Task: estimate the r²SCAN result for the (11-20) face of rhombohedral Sc-Au-Cu-Ga compound Sc4Au2CuGa (space group R-3m, rhombohedral) (11.7 Å slab).
Answer: work function 3.81 eV

Q: What does PBEsol give for the (11-20) face of B8 AlP (5.4 Å slab)?
A: The work function is 5.44 eV.

Task: estimate the rVV10+SOC result for a sheet of tetragonal NpOI (space group P4/nmm, tetragonal) (3-layer) (remark: doubtful).
Answer: work function 3.83 eV

Q: What does BEEF-vdW give for the (10-10) face of hexagonal Ca-Hg-Sn compound CaHgSn (space group P63mc, hexagonal) (8.3 Å slab)?
A: The work function is 4.16 eV.

Task: estimate the optPBE-vdW result for the (10-10) face of hexagonal Mg-Y-Rh-Pd compound Mg3Y3RhPd2 (space group P-62m, hexagonal) (6.3 Å slab).
Answer: work function 3.41 eV

Task: estimate the optB86b-vdW result for the (11-20) surface of BaMgAuAg (space group R3m) (9.5 Å film).
Answer: work function 3.33 eV

Task: estimate the PBEsol result for the (110) face of tetragonal Au-Zn-Ga compound AuZn2Ga (space group P4/mmm, tetragonal) (4.9 Å slab).
Answer: work function 4.50 eV

Task: estimate the PBEsol result for the (11-20) face of hexagonal hafnium nickel phosphide HfNiP (space group P63/mmc, hexagonal) (5.5 Å slab).
Answer: work function 4.38 eV

Task: estimate the HSE06 result for the (001) face of monoclinic gold tin antimonide AuSn3Sb (space group P21/c, monoclinic) (5.9 Å slab) (remark: doubtful).
Answer: work function 4.18 eV

Q: What does PBEsol give for the (111) surface of TaH2 (space group Fm-3m) (10.4 Å film)?
A: The work function is 4.23 eV.

Q: What does WC give for the (100) face of orthorhombic Sr-La-Ag compound SrLa5Ag6 (space group Cmmm, orthorhombic) (8.0 Å slab)?
A: The work function is 2.26 eV.

Task: estimate the r²SCAN result for the (100) face of tetragonal calcium cobalt silicide CaCoSi (space group P4/nmm, tetragonal) (9.7 Å slab).
Answer: work function 3.33 eV